When IrIn6 (P4/mmm) is calculated with DFT (LDA) (remark: doubtful: it includes the strain energy of another functional's geometry), the formation enthalpy is -0.02 eV atom⁻¹. When Sb3GaS4Te2 (Cm, no. 8) is calculated with DFT (LDA) (remark: doubtful: it includes the strain energy of another functional's geometry), the formation enthalpy is -0.27 eV atom⁻¹. When ZnPb3Te4 (P-43m) is calculated with TM, the formation enthalpy is -0.08 eV atom⁻¹. When CSi3 (Cm) is calculated with hybrid DFT (HSE06), the formation enthalpy is 0.16 eV atom⁻¹. When RbK4AgSb2 (R-3m, no. 166) is calculated with vdW-DF3-opt1, the formation enthalpy is -0.46 eV atom⁻¹. When Hf2V2CN2 (Imm2, no. 44) is calculated with DFT (PBEsol), the formation enthalpy is -1.06 eV atom⁻¹. We ran DFT (r2SCAN) on Gd3ScC (Pm-3m) and found that its formation enthalpy is -0.08 eV atom⁻¹. We ran MS0 on ordered Na1.5Li0.5SnO3 (P1, no. 1) (remark: doubtful: it includes the strain energy of another functional's geometry) and found that its formation enthalpy is -1.84 eV atom⁻¹. When IrCo2Si3 (P4/mmm) is calculated with DFT (PBEsol), the formation enthalpy is -0.48 eV atom⁻¹. When HgPb3Se3Te (R3m, no. 160) is calculated with DFT (r2SCAN), the formation enthalpy is -0.43 eV atom⁻¹. When MgCu2SiS2Se2 (C2, no. 5) is calculated with DFT (r2SCAN), the formation enthalpy is -0.75 eV atom⁻¹. When ordered Mg0.25Zn0.25Hg0.5S (Cm, no. 8) is calculated with DFT (LDA) (remark: doubtful: it includes the strain energy of another functional's geometry), the formation enthalpy is -0.77 eV atom⁻¹. We ran WC on chalcopyrite CdGeP2 (I-42d) (remark: doubtful: it includes the strain energy of another functional's geometry) and found that its formation enthalpy is -0.10 eV atom⁻¹. When it is measured, the formation enthalpy is -97.2 kJ/mol. We ran DFT (PBEsol) on CrPt2 (Immm) (remark: not the ground state; doubtful) and found that its formation enthalpy is -0.21 eV atom⁻¹. We ran DFT (r2SCAN) on ordered Sc2Se2.5S0.5 (Fdd2, no. 43) and found that its formation enthalpy is -2.02 eV atom⁻¹. When LaMo5 (P4/mmm, no. 123) is calculated with PET-OMat-S (machine-learned potential), the formation enthalpy is 0.25 eV atom⁻¹. When MgLaCuP2 (P3m1, no. 156) is calculated with AM05 (remark: doubtful: it includes the strain energy of another functional's geometry), the formation enthalpy is -0.89 eV atom⁻¹. When NiGe2 (Pnnm) is calculated with DFT (LDA), the formation enthalpy is -0.21 eV atom⁻¹. When ordered Ta0.25Nb0.75P (Cm, no. 8) is calculated with hybrid DFT (HSE06), the formation enthalpy is -1.17 eV atom⁻¹. We ran SOGGA on Mg2ScSn (P4/mmm, no. 123) and found that its formation enthalpy is -0.44 eV atom⁻¹. We ran hybrid DFT (HSE06) on SrCo2In2 (I4/mmm, no. 139) and found that its formation enthalpy is 0.33 eV atom⁻¹. We ran r2SCAN+rVV10 on ordered Sn0.25Ge0.25Si0.5O2 (C2/m, no. 12) and found that its formation enthalpy is -2.35 eV atom⁻¹. We ran OFR2 on Ti4ZrC4 (I4/m, no. 87) and found that its formation enthalpy is -0.97 eV atom⁻¹. We ran DFT (PBEsol) on ordered Cd0.4Zn0.6S0.8Te0.2 (R3m, no. 160) and found that its formation enthalpy is -0.61 eV atom⁻¹. We ran LAK on Co2AgGa2 (P-3m1, no. 164) (remark: doubtful: it includes the strain energy of another functional's geometry) and found that its formation enthalpy is 0.25 eV atom⁻¹. We ran DFT (LDA) on BaAu2SnS2Se2 (C2, no. 5) (remark: doubtful: it includes the strain energy of another functional's geometry) and found that its formation enthalpy is -0.73 eV atom⁻¹. We ran DFT (LDA) on In5P2As2Sb (Cm) (remark: doubtful: it includes the strain energy of another functional's geometry) and found that its formation enthalpy is -0.16 eV atom⁻¹. We ran DFT (r2SCAN) on CoAu3 (P4/mmm, no. 123) (remark: not the ground state) and found that its formation enthalpy is 0.08 eV atom⁻¹. We ran RPA@r2SCAN on TiW (P4/nmm, no. 129) and found that its formation enthalpy is 0.05 eV atom⁻¹. When InGaNAs (Pmc21, no. 26) is calculated with DFT (PBEsol), the formation enthalpy is -0.15 eV atom⁻¹. We ran r2SCAN+rVV10 on Mg2RuGa3 (R-3m, no. 166) and found that its formation enthalpy is -0.33 eV atom⁻¹. We ran DFT (r2SCAN) on ScB3N4 (Pm, no. 6) and found that its formation enthalpy is -1.08 eV atom⁻¹.